Calculated properties

orthorhombic Sn4O7Te [No. 25] | DFT-r2SCAN | density of states within about 0.4 eV of the Fermi energy: 0.127 states/eV per atom
orthorhombic CoFeB [No. 57] | revPBE | density of states within about 0.4 eV of the Fermi energy: 0.797 states/eV per atom | electron spin polarization in an energy window around EF: -39.53 % | maximum spin magnetic moment on a single atom: 2.087 μB
tetragonal Pd2Co2RuSi10 [No. 107], pressurized to 12 GPa | DFT-PBEsol | density of states within about 0.4 eV of the Fermi energy: 0.272 states/eV per atom
orthorhombic V2Ti3MoN6 [No. 25], lattice parameters set to ZrTi3V2N6 values | WC | density of states within about 0.4 eV of the Fermi energy: 0.634 states/eV per atom
rhombohedral H3Cu2O3Cl [No. 166], under biaxial strain of +0.8% in the (10-10) plane | DFT-PBEsol | density of states within about 0.4 eV of the Fermi energy: 0.415 states/eV per atom | E(ε) − E(0): 0.265 meV per atom | avg. in-plane stress (+ = tension): 0.732 GPa
monoclinic NbTa5C6 [No. 12], under uniaxial strain of +1.6% in the [100] direction | DFT-PBEsol | density of states within about 0.4 eV of the Fermi energy: 0.317 states/eV per atom | E(ε) − E(0): 3.975 meV per atom | applied uniaxial stress (σ > 0 for tension): 7.517 GPa
monoclinic Co2CdO3 [No. 12], under biaxial strain of +1% in the (001) plane | DFT-PBE | density of states within about 0.4 eV of the Fermi energy: 0.608 states/eV per atom | maximum spin magnetic moment on a single atom: 2.360 μB | E(ε) − E(0): 1.202 meV per atom | avg. in-plane stress (+ = tension): 2.232 GPa
hexagonal VTaSi4 [No. 180] | DFT (LDA) | density of states within about 0.4 eV of the Fermi energy: 0.394 states/eV per atom | energy difference ΔE with respect to the P2 ordered configuration: 7.627 meV per atom
Ti5ZrN6 [P-3m1] | LAK | density of states within about 0.4 eV of the Fermi energy: 0.408 states/eV per atom
tetragonal CoMn4P [No. 124] | DFT (LDA) | density of states within about 0.4 eV of the Fermi energy: 1.320 states/eV per atom
tetragonal pentaniobium trisilicide [No. 140], under biaxial strain of +1% in the (001) plane | SCAN | density of states within about 0.4 eV of the Fermi energy: 0.388 states/eV per atom
orthorhombic PdBi [No. 36], under uniaxial strain of +1% in the [100] direction | WC | density of states within about 0.4 eV of the Fermi energy: 0.473 states/eV per atom
monoclinic ordered NiSi0.125Ge0.875 [No. 6], (001) biaxial strain, ε∥ = +2.4%, ε⊥ = 0 | DFT (LDA) (remark: doubtful: the average over energy may be far from the value at the Fermi level itself, and can even change the other way) | density of states within about 0.4 eV of the Fermi energy: 0.319 states/eV per atom
orthorhombic CuBaF4 [No. 36], under uniaxial strain of -1% in the [100] direction | DFT-PBE | density of states within about 0.4 eV of the Fermi energy: 0.341 states/eV per atom
orthorhombic ordered Zr0.125Ti0.875Si [No. 38], under biaxial strain of -2.4% in the (100) plane | r²SCAN+rVV10 | density of states within about 0.4 eV of the Fermi energy: 0.528 states/eV per atom
trigonal Al7Cu3Co4 [No. 156] | DFT-PBEsol | density of states within about 0.4 eV of the Fermi energy: 0.657 states/eV per atom | electron spin polarization in an energy window around EF: -30.35 % | maximum spin magnetic moment on a single atom: 1.073 μB